an O vacancy near the interface of amorphous HfO2 on amorphous InGaZn4O7, 0.1 Å into the amorphous InGaZn4O7 from interface 2, at a site bonded to 2 Hf + 1 Zn / TASK (remark: one site in one model; shallow levels aren't counted; a lower structure may be missing) / stable defect charge from VBM to CBM of amorphous InGaZn₄O₇ 2 e
O vacancy decorated with 2 H atoms near the amorphous Al₂O₃/amorphous InGaZn₄O₇ interface, 0.4 Å into the amorphous Al2O3 from interface 2 / DFT (r2SCAN) (remark: one site in one model; shallow levels aren't counted; the passivant doesn't stay bonded at the defect; a nearby site is lower; a lower state of another sort isn't counted; includes a wider rearrangement of the stack) / stable defect charge from VBM to CBM of amorphous InGaZn₄O₇ 4 e